{"formula": "single adatom of W on Ru(0001) with one quarter of its top-layer sites taken by Ir", "xc": "transition-state theory on PBEsol with r²SCAN+rVV10's prefactor", "remark": "not checked against measurements; the added element's arrangement is assumed", "hopping rate per path in the easiest direction at 25 °C [s⁻¹]": 1.6, "hopping rate per path in the easiest direction at 100 °C [s⁻¹]": 460, "hopping rate per path in the easiest direction at 250 °C [s⁻¹]": 280000, "hopping rate per path in the easiest direction at 400 °C [s⁻¹]": 1e+07}
{"formula": "Ti(N(CH3)2)3Cp adsorbed on Si-terminated C54-TiSi2(111) precovered with 8.8 Cl per nm²", "case": "cell cross-section 1.82 nm^2", "xc": "optB88-vdW//rev-vdW-DF2", "remark": "the same calculation in rev-vdW-DF2 missed its lab check on clean surfaces; may include a further rebuilding of the surface", "formation energy referenced to the free CpTi(N(CH₃)₂)3 molecule [eV]": -1.03}
{"formula": "Al₃Ta", "sg": "I4/mmm, No. 139", "case": "tI8 D0₂₂, shear loading on (110) toward [1-11], all other stresses relaxed", "xc": "r2SCAN", "effective elastic constant of the slowest sound wave at shear strain γ = 14% [GPa]": 27.6, "effective elastic constant of the slowest sound wave at shear strain γ = 17.5% [GPa]": 16.8}
{"formula": "EtCp adsorbed on Si-terminated NiSi2(111) precovered with 15.6 Si per nm²", "case": "cell cross-section 1.15 nm^2", "xc": "rev-vdW-DF2", "shortest C–Si bond length between adsorbate and surface [Å]": 1.94, "longest C-C bond length in the adsorbate [Å]": 1.52}
{"formula": "VSi2", "sg": "P6222", "case": "free-standing 2.32 nm thick (0001) film, 11 atomic layers", "xc": "r2SCAN", "remark": "this method missed its lab check on elements' work functions; magnetic here, unlike the bulk, perhaps spuriously", "work function [eV]": 4.04}
{"formula": "CHCCHCCH* dissociation to CHCCHCC* + H* at the (100) surface of iridium", "xc": "optB88-vdW//rev-vdW-DF2", "remark": "the same calculation in rev-vdW-DF2 missed its lab check", "barrier height from the adsorbed reactant to the transition state [eV]": 1.03}
{"formula": "wurtzite GaN", "case": "P dopant on a N site neighboring the N self-interstitial, C1-symmetric defect with net charge -1", "xc": "r2SCAN", "bond length r(P–N) in the defect centre [Å]": 1.683, "total spin magnetic moment [Bohr magnetons]": 0}
{"formula": "first transition state in the aqueous oxidation of the Ge-Si bond of GeH₂(SiH₃)-SiH₃ (a cluster model of SiGe) by HO₂⁻", "case": "4 further explicit waters, etchant at 1 mol/L, multistep oxidation; at this point: Si-O forms", "xc": "B3LYP-D4/C-PCM", "d(Ge–Si) for the bond to the leaving group [Å]": 2.385, "magnitude of the imaginary frequency ν‡ [cm^-1]": 60}
{"formula": "V_OH defect (one H inside an O vacancy) in a-In-Al-Zn-O with In:Al:Zn = 3:1:2", "case": "site mean", "xc": "HISS + transition-state theory with r²SCAN prefactors", "remark": "a learned potential made the glass; not checked against measurements; in r2SCAN it would probably ionise first at some sites", "lg(k/s⁻¹) for the lowest-barrier H jump from metal to metal at 100 °C in charge state +1": -6.0, "lg(k/s⁻¹) for the lowest-barrier H jump from metal to metal at 250 °C in charge state +1": -0.4, "lg(k/s⁻¹) for the lowest-barrier H jump from metal to metal at 400 °C in charge state +1": 2.6}
{"formula": "4H-SiC", "sg": "P6₃mc, No. 186", "case": "C self-interstitial neighboring H in an interstitial position, net spin moment: 1 μB for charge 0, 0 μB for charge -1, metastable defect configuration for charge -1", "xc": "HSE06 + one-dimensional multiphonon theory", "remark": "such values missed their lab check badly, and real capture can be far faster", "direct non-radiative multiphonon capture cross-section for electrons at 300 K, defect initially in charge state 0 [cm²]": 6.3e-16, "direct non-radiative multiphonon capture cross-section for electrons at 150 K, defect initially in charge state 0 [cm²]": 8.8e-16, "direct non-radiative multiphonon capture cross-section for electrons at 450 K, defect initially in charge state 0 [cm²]": 5.2e-16, "direct multiphonon electron capture coefficient at 300 K for the defect in charge state 0 [cm³/s]": 1.2e-08, "local Arrhenius activation energy of the electron-capture cross-section σ_n at about 300 K, trap charge 0 before capture [eV]": -0.01}
{"formula": "reaction Ru(cyclo[C(CH2CH2)CHCHCHCH])(EtCp)* → Ru(EtCp)* + cyclo[C(CH2CH2)CHCHCHCH]* on Al/Ru-terminated RuAl(110)", "xc": "optB88-vdW//rev-vdW-DF2", "remark": "this method puts whole depositions too far uphill; an adsorbate's ring lies on the surface, and has nearly left its metal", "ΔE of reaction with adsorbates at infinite separation [eV]": -0.63}
{"formula": "substitutional C on an O site near the amorphous HfO₂/amorphous InGaZnO₄ interface", "case": "distance from interface 1 into the amorphous InGaZnO₄: 0.9 Å", "xc": "r2SCAN", "remark": "one site in one model; one charge is only metastable; the glass itself may hold the carrier; includes a wider rearrangement of the stack; the same calculation in HSE06 missed its lab check", "(+4/+2) charge transition level above the a-InGaZnO₄ VBM [eV]": 2.46, "(+3/+2) charge transition level above the a-InGaZnO₄ VBM [eV]": 1.70, "(+1/0) charge transition level above the a-InGaZnO₄ VBM [eV]": 1.53}
{"formula": "polar orthorhombic (Pca21) HfO2 with Ba on 6.25% of the cation sites and W on 6.25% of the cation sites", "case": "stress-free, one quasi-random Hf28Ba2W2O64 cell", "xc": "LDA", "remark": "not checked against measurements", "unit-cell parameter a [Å]": 5.209, "b-axis lattice parameter [Å]": 5.035, "c-axis length [Å]": 5.053}
{"formula": "Cu_Si substitutional defect at the (103) symmetric [010]-tilt grain boundary in C11b MoSi₂", "case": "areal solute density 1/0.99 nm⁻²", "xc": "RPBE", "remark": "not checked against measurements", "energy of the solute at its most stable segregation site minus that on a substitutional site in bulk MoSi₂ [eV]": -0.99}
{"formula": "bare β-Si3N4(10-10)", "case": "recoil ejection of Si from the surface, kick along the outward normal to the Si atom, which has 4 Si-N bonds to the surface and lies 0.55 Å below the highest atom, 1.32 nm² cell at 0 K", "xc": "HSE06 on r²SCAN geometries", "remark": "not checked against measurements", "neutral Si removal energy at frozen geometry [eV]": 14.07}
{"formula": "tetragonal α-cristobalite SiO₂(101) slab covered by 2.4 OSi(CH3)3 and 2.4 OH per nm²", "case": "etch step (*O)Si(CH3)3 + HF(g) + H2O(g) → (*O)SiF(CH3)2 + CH4(g) + H2O(g) (HF replacing CH3, with H2O as the proton's relay), 1.63 nm^2 surface supercell", "xc": "RPBE//r²SCAN+rVV10", "remark": "not checked against measurements", "total adsorption energy of both molecules before reaction, negative if bound [eV]": -0.50, "ΔE_rxn (separated reactants → separated products) [eV]": -2.16, "ΔE_rxn (separated reactants → adsorbed products, before desorption) [eV]": -1.75, "total desorption energy of both gaseous products [eV]": -0.41}
{"formula": "Zr", "sg": "P6₃/mmc, No. 194", "case": "vacancy-assisted Be migration, replacing zirconium, with a zirconium-site vacancy as its partner", "xc": "RPBE on r²SCAN geometries", "remark": "the same calculation in r2SCAN missed its lab check on differences between solutes", "diffusion activation energy at the equilibrium vacancy concentration [eV]": 2.95, "E_a for diffusion at constant c_v [eV]": 0.89}
{"formula": "initially bare rutile GeO2(110), after replacing 1.9 O per nm² by S", "case": "1.07 nm² cell", "xc": "r²SCAN+rVV10", "remark": "sensitive to the slab's thickness", "mean Bader charge of added S bonded to 2 Ge [e]": -0.78, "mean S-Ge bond distance for added S coordinated to 2 Ge [Å]": 2.209}
{"formula": "oxygen vacancy (V_O) in amorphous indium tin oxide with In:Sn = 1:1", "xc": "r2SCAN", "remark": "a learned potential made the glass; not checked against measurements; the RPA puts such levels lower in energy; some of its traps are shallow in r2SCAN, and may ionise in a larger cell", "site-to-site standard deviation of the +2/0 thermodynamic transition level [eV]": 0.35, "site-to-site standard deviation of the +2/0 thermodynamic transition level, allowing any energy-lowering hop in each charge state [eV]": 0.18, "SD over sites of the +2/0 charge transition level, without a site change between charge states [eV]": 0.26}
{"formula": "reaction Co(acac)2* → Co(CH3C(O)CHC(CH2)O)(acac)* + H* on Co/Si-terminated CoSi(100) precovered with 14.1 Si per nm²", "case": "1.56 nm² cell, acac: acetylacetonate", "xc": "harmonic transition-state theory on RPBE//rev-vdW-DF2", "remark": "the surface itself rearranges; may be too fast, as any rise to the separated fragments isn't counted", "reactive sticking coefficient at 300 °C (log10)": -21.0}
{"formula": "gaseous TaCl4(NHtBu)", "case": "name: (tert-butylamido)tetrachlorotantalum", "xc": "G0W0@ωB97X-D3(BJ)//ωB97X-D3(BJ)", "remark": "not checked against measurements", "ionisation energy of occupied level 25, counted from the highest, degenerate levels grouped [eV]": 25.1, "ionisation energy of occupied level 26, counted from the highest, degenerate levels grouped [eV]": 28.2}
{"formula": "bilayer of H-WSeTe (Te-W-Se from the bottom) on H-WSeTe (Se-W-Te from the bottom) in AbA BcB stacking", "case": "stacking order: bottom → top, anions: uppercase", "xc": "LDA", "remark": "not checked against measurements", "energy of the valence band top measured from the vacuum level above [eV]": -5.561, "conduction band minimum relative to the top vacuum level [eV]": -4.298}
{"formula": "second TS in the oxidation of the Si-Ge linkage of the SiH(OH)₂-GeH₃ SiGe cluster by H₂SO₅ in aqueous solution", "case": "3 further explicit waters, etchant at 1 mol/L, its parts already together, multistep oxidation; at this point: H transfer", "xc": "B3LYP-D4/C-PCM", "d(Si–Ge) for the bond to the leaving group [Å]": 2.401, "magnitude of the imaginary frequency ν‡ [cm^-1]": 444}
{"formula": "gas-phase dissociative ionization AlBr₃(thf) + e⁻ → AlBr₃⁺ + C4H8O + 2 e⁻", "case": "thf: tetrahydrofuran", "xc": "CCSD(T)//ωB97X-D3(BJ)", "remark": "not checked against measurements", "minimum energy thermochemically required for the reaction at 0 K [eV]": 12.14}
{"formula": "monoclinic HfO₂", "case": "C dopant on an O site neighboring a Mg dopant on a Hf site, charge 0, spin 1, on the O site with 3 Hf at a mean 2.08 Å, about C1 symmetry, nucleus: O with 4 Hf at 2.10 to 2.28 Å, 2.59 Å from the atom with the most spin", "xc": "r²SCAN on HSE06 geometries", "remark": "the ground state is unsure; in a test radical the isotropic part was over 25% off the all-electron value", "¹⁷O isotropic hyperfine coupling constant [MHz]": -14.8, "anisotropic ¹⁷O hyperfine coupling constant b (A∥ = a + 2b) [MHz]": -3.27}
{"formula": "Al(C₂H₅)₃Cl on η2-CuAl(001), Al/Cu termination, axes chosen so that b < c < a", "xc": "RPBE//rev-vdW-DF2", "remark": "the same calculation in rev-vdW-DF2 missed its lab check", "reaction energy to form it from solid aluminum and gaseous CH₄, HCl and H₂ [eV]": 3.34}
{"formula": "fluorinated monoclinic ZrO2(-111), with 18.0 F per nm²", "case": "band of the Zr-F stretch of F bonded to two Zr (mixed with the antisymmetric Zr-F stretch of F bonded to three Zr; the lower in wavenumber of 2 such; 3 modes per cell), supercell cross-section 1.3 nm²", "xc": "r²SCAN+rVV10", "remark": "less sure, as it couples to atoms that were held", "weight of the assigned motion in the band [%]": 54}
{"formula": "gaseous NI", "case": "name: nitrogen monoiodide", "xc": "G0W0@ωB97X-D3(BJ)//ωB97X-D3(BJ)", "remark": "not checked against measurements", "ionisation energy of occupied level 1, counted from the highest, degenerate levels grouped [eV]": 10.1, "ionisation energy of occupied level 2, counted from the highest, degenerate levels grouped [eV]": 11.3, "ionisation energy of occupied level 3, counted from the highest, degenerate levels grouped [eV]": 12.2, "ionisation energy of occupied level 4, counted from the highest, degenerate levels grouped [eV]": 13.4, "ionisation energy of occupied level 5, counted from the highest, degenerate levels grouped [eV]": 19.3, "ionisation energy of occupied level 6, counted from the highest, degenerate levels grouped [eV]": 20.9}
{"formula": "substitutional Fe on an Ga site near the amorphous SiO₂/amorphous InGaZnO₄ interface", "case": "distance from interface 1 into the amorphous InGaZnO₄: 2.6 Å", "xc": "r2SCAN", "remark": "one site in one model; one charge is only metastable; the glass itself may hold the carrier", "(+2/+1) charge transition level above the a-InGaZnO₄ VBM [eV]": -0.05}
{"formula": "solid Cu3(C9H24N3Si2)2(hmds) (C9H24N3Si2 has SMILES CN(C)C(=N[Si](C)(C)C)[N-][Si](C)(C)C)", "case": "C2/c molecular crystal with 2 formula units in the primitive unit cell", "xc": "rev-vdW-DF2", "remark": "this method missed its lab check on differences between like compounds; this functional's sublimation energies depend on the pseudopotentials", "static energy of sublimation ΔE_sub, phonons and molecular vibrations excluded [kJ mol⁻¹]": 174.8, "ΔH_sub(298 K) [kJ mol⁻¹]": 172.8, "cohesive energy of the crystal relative to unrelaxed molecules [kJ mol⁻¹]": 182.4, "ΔE_intra (crystal conformation → relaxed gas-phase conformation) [kJ mol⁻¹]": -7.6}
{"formula": "CCHCHC(O)CCHCHC* dissociation to CCHCHCCCHCHC* + O* at the (111) surface of platinum", "xc": "rev-vdW-DF2", "C–O distance in the transition state, breaking bond [Å]": 2.02, "imaginary frequency of the transition state (magnitude, rigid slab) [cm^-1]": 304, "Q_ads^TS (Bader, net) [e]": -0.82, "ZPE correction to the forward barrier [eV]": -0.02}
{"formula": "amorphous Ga-Zn oxide (Ga:Zn = 2:1)", "case": "O atom (bonded to 1 Ga and 2 Zn; 2.75 Å from the defect) at interstitial H (charge -1; as H on metal; nearest metals Ga at 1.6 Å, Ga at 2.7 Å, Zn at 3.0 Å, Zn at 3.0 Å and Ga at 3.1 Å)", "xc": "HSE06 on r²SCAN geometries", "remark": "such values missed their lab check; a learned potential made the glass; usually not the lowest form at this charge", "¹⁷O C_Q [MHz]": 5.41}